Simulation summary

formula & space group & functional & remark & result \\
\hline
O$_9$Sb$_4$Tl$_2$ & No. 143 & r2SCAN+rVV10 & - & ρ$_{calc}$ 6.31 g/cm3; ΔE vs. competing phases 43 meV per atom; cohesive energy per atom 4.16 eV per atom \\
HfO2: polar orthorhombic HfO2 with 1 Al and 3 H added, and 1 Hf removed, structure 32f306 & - & PBEsol & - & energy referenced to the starting point -1.01 eV \\
B$_4$IrOs$_3$ & No. 187 & r²SCAN & - & ΔE$_f$ -0.23 eV per atom \\
AlN grown in a hydrogen ambient (10^−1 bar, 950 °C, anion share 0.8) with Mg at a doping level of 10^16.5 cm⁻³ and given a post-growth anneal at 800 °C & - & r2SCAN & hydrogen from H2 or its compound with the anion, whichever gives it the lower chemical potential & electron chemical potential at 300 K 0.265 eV \\
InSe: monolayer InSe with 2 O and 1 H added, and 1 In and 1 Se removed, structure 22c8c3 & - & PBEsol & - & energy referenced to the starting point -3.09 eV \\
PPtSr(1 0 0) slab & No. 14 & r²SCAN & - & work function φ 1.20 eV \\
HNTh(1 1 1) slab & No. 216 & r2SCAN+rVV10 & may be polar & surface energy γ 1.72 J m-2 \\
Li$_8$O$_{10}$P$_2$ & No. 12 & r²SCAN & - & magnetic moment 0.00 Bohr magnetons per atom \\
ordered LaOI$_{0.25}$Cl$_{0.75}$ & No. 99 & HSE06 & - & calculated smallest valence-to-conduction band separation at the same k-point 4.82 eV \\
CeNa$_2$O$_3$ & No. 12 & r²SCAN & - & ΔE$_f$ -2.67 eV per atom \\
−1% strained surface with H–Si–NH–Si(O)(O)–F dimers & - & PBE & - & energy cost of strain and steric crowding 0.35 eV per dimer; IE 4.79 eV \\
NiPSi$_3$ & No. 164 & r²SCAN & - & volume 16.9 A^3/atom \\